DFT results

Calculations on K3HCl2 (space group P-3m1) with r²SCAN+rVV10 yield an in-plane (ab) hole effective mass of 4.1 m_0. Calculations on monoclinic Hf₄GeP₇ (space group Pm) with DFT (r2SCAN) yield a worst-axis ρ0λ of 235 ×10⁻¹⁶ Ω m². With r²SCAN+rVV10, we obtain for tetragonal Ni₅SnS₂ (nickel tin sulfide) (space group I4/mmm) an atomic volume of 14.3 A^3/atom. With r²SCAN+U, we obtain for C-type chromium metaphosphate an effective electron mass in the b direction of 24 m_0 and an effective mass mn* for electrons 20° away from [101] of 36 m_0.